Computed values

- yttrium zirconate (space group C2/m, no. 12), 300 K: r2SCAN median free path (heat carriers) 30 nm, median speed (heat carriers) 3.3 km/s, median lifetime (heat carriers) 8.0 ps
- AlGeTe (space group R-3m, no. 166): r²SCAN and r²SCAN+rVV10 highest polar longitudinal frequency 405 cm-1